Task: estimate the r²SCAN+rVV10 result for C$_{12}$H$_{16}$INO$_{2}$S [P2$_{1}$, #4].
Answer: nitrogen 2p occupation number per atom 3.6, occupied N 2p band centre relative to the VBM -4.01 eV, sulfur 3p occupation number per atom 1.5, occupied S 3p band centre relative to the VBM -6.95 eV, iodine 5p occupation number per atom 5.0 and occupied I 5p band centre relative to the VBM -0.81 eV

Q: What does r2SCAN give for V$_{5}$Mn$_{4}$Ir [P4/mmm, #123]?
A: The real relative permittivity (n² − k²) at 633 nm is 2.4 and the optical dielectric constant (imaginary part, 633 nm) is 21.

Task: estimate the r²SCAN shifted to the HSE06 gap result for YAgSe2 [Cm].
Answer: index of refraction at 589 nm approximately perpendicular to the bc-plane 2.94, principal index of refraction at λ = 589 nm with vibration direction 6° from c 3.10 and refractive index for 589 nm light polarised parallel to the b-axis 3.13

Task: estimate the r2SCAN result for Sc2Re3Si4 [P41212].
Answer: ρλ along the worst axis 61.1 ×10⁻¹⁶ Ω m²

Task: estimate the r2SCAN result for RaSrO$_{2}$ [R$\bar{3}$m, #166].
Answer: E_above_hull 49 meV atom⁻¹, E$_{coh}$ per atom 4.94 eV/atom, density ρ 7.11 g/cm^3 and ΔH$_{f}$ (incl. SOC) -2.706 eV/atom

Task: estimate the r²SCAN+U+rVV10 result for Cs2Tl2MnCl6 [C2/m].
Answer: E_above_hull 90 meV atom⁻¹, density ρ 4.26 g/cm^3 and ΔH$_{f}$ (incl. SOC) -1.618 eV/atom

Task: estimate the r²SCAN shifted to the HSE06 gap result for RbCoNbSe3 [P21/m].
Answer: refractive index for 589 nm light polarised parallel to the b-axis 3.20, n (λ = 589 nm, E at 22° to a) 2.67 and principal index of refraction at λ = 589 nm with vibration direction 48° from c 3.91

Task: estimate the r2SCAN result for Na$_{4}$SbO$_{5}$ [I4, #79].
Answer: saturation magnetisation μ_0M_s 0.091 T

Task: estimate the r²SCAN+rVV10 result for C$_{16}$H$_{48}$Si$_{8}$ [P$\bar{1}$, #2].
Answer: formation energy per atom -0.2 eV/atom

Task: estimate the r²SCAN+rVV10 result for RbTl$_{2}$IrBr$_{6}$ [Pmmn, #59].
Answer: distance between the nearest iridium and bromine atoms 2.48 Å, distance between the nearest thallium and bromine atoms 3.25 Å and distance between the nearest rubidium and bromine atoms 3.28 Å

Q: What does r2SCAN give for HfZrC [C2/m]?
A: The bulk modulus B$_{0}$ is 135 GPa.

Task: estimate the r2SCAN result for BaCaLa$_{2}$Ni [P4/mmm, #123].
Answer: real relative permittivity (n² − k²) at 633 nm -6.0 and optical dielectric constant (imaginary part, 633 nm) 17